Simulation summary

| formula | symmetry | system | method | remark | result |
|---|---|---|---|---|---|
| trigonal intermetallic RuRh3Co2 | #156 | (11-20) surface, 5.3 Å thin film | HISS | - | magnetic moment 1.78 μB per atom |
| InLaSe3 | P21/m | - | DFT-PBEsol | - | electron effective mass 0.25 electron masses |
| rhombohedral intermetallic Sc4Ru2PdGa | #166 | silver at the ruthenium position (Ag_Ru), 1 in every 8 substituted | DFT-PBEsol | - | density of states within about 0.4 eV of the Fermi level 0.532 states/eV per atom |
| orthorhombic Ag2GeS2Te | #44 | - | DFT-HSE06 | - | volume 25.6 Å³ per atom |
| InSb2Se | P-1 | (010) surface, 20.9 Å film | DFT-HSE06 | - | calculated band gap 1.24 eV |
| orthorhombic Cu2HgGeSe2Te2 | #42 | (1 1 0) surface, 6.0 Å thin film | DFT (LDA) | - | electron affinity 4.52 eV |
| monoclinic Ag2SiSe3 | #14 | (0 1 0) surface, 10.3 Å thin film | r2SCAN+rVV10 | - | ionization energy 5.67 eV |
| trigonal intermetallic MnCo | #164 | (10-10) surface, 10.6 Å thin film | PET-OMat-S (machine-learned potential) | - | surface energy 2.51 J/m² |
| monoclinic TiSn3S6Se2 | #5 | - | DFT-HSE06 | - | calculated widest gap near the Fermi level 1.001 eV; calculated gap between filled and empty levels 1.001 eV |
| Hf2PdGe2 | P4/mbm | (100) surface, 13.1 Å film | HSE12 | - | calculated band gap 0.00 eV |
| Hf2Pt3 | I4/mmm | (001) surface, 14.6 Å film | DFT-HSE06 | - | work function 5.13 eV |
| trigonal Na2ThF6 (sodium thorium fluoride) | #150 | sulfur at the fluorine position (S_F) (3-fold site), 1 in every 18 substituted | r2SCAN+D3(BJ)-ATM | - | net spin moment of the cell 1 μB; largest spin moment on one atom 0.724 μB |
| trigonal Ta2NbV2N5 (tantalum niobium vanadium nitride) | #156 | - | r2SCAN+SOC | - | density of states within about 0.4 eV of the Fermi level 0.111 states/eV per atom |
| monoclinic Ag5InF8 (silver indium fluoride) | #12 | neutral interstitial silver (Ag_i), 28-atom supercell | DFT-r2SCAN | - | calculated gap between filled and empty levels 0.000 eV |
| tetragonal intermetallic MgLa2Y | #99 | neutral lanthanum-site vacancy (V_La) (next to 8 La and 4 Mg), 32-atom supercell, referenced to the pure elements | r2SCAN-L | doubtful: it includes the strain energy of another functional's geometry | formation energy 1.51 eV |
| triclinic intermetallic MgPt2Pd8 | #2 | neutral palladium-on-platinum antisite defect (Pd_Pt), 33-atom supercell | DFT-HSE06 | - | density of states within about 0.4 eV of the Fermi level 0.918 states/eV per atom |
| tetragonal CuFeCo4Se8 (copper iron cobalt selenide) | #119 | neutral selenium-site vacancy (V_Se) (next to 3 Co and 1 Cu), 28-atom supercell | DFT-PBEsol | not the ground state | density of states within about 0.4 eV of the Fermi level 0.629 states/eV per atom; spin polarisation near the Fermi level -11.99 %; net spin moment of the cell 3.776 μB; largest spin moment on one atom 1.962 μB |
| trigonal SnSi5 (tin silicide) | #156 | boron at the silicon position (B_Si) (site 1 of 10), 1 in every 30 substituted | DFT-r2SCAN | - | substitution energy 0.08 eV |
| tetragonal intermetallic CrAu12In3 | #123 | neutral indium-site vacancy (V_In) (site 1 of 2), 32-atom supercell, referenced to the pure elements | DFT-r2SCAN | - | formation energy 0.72 eV |
| hexagonal intermetallic TiWMo2Co12 | #187 | rhenium at the molybdenum position (Re_Mo), 1 in every 6 substituted | DFT (LDA) | - | density of states within about 0.4 eV of the Fermi level 0.976 states/eV per atom |
| intermetallic TaCoNi2 | - | (100) film, ~7 Å thick, outermost Co replaced by Mn | DFT-HSE06 | - | magnetic moment 0.72 μB per atom |
| tetragonal intermetallic Ti3Nb2 | #139 | - | TM | doubtful: it includes the strain energy of another functional's geometry | formation energy 0.09 eV per atom |
| triclinic intermetallic CaRhAl11 | #2 | - | HISS+SOC | - | density of states within about 0.4 eV of the Fermi level 0.297 states/eV per atom |
| Zn6SSe5 | R3 | - | DFT-HSE06 | - | lattice constant a 13.83 Å; lattice constant c 19.65 Å |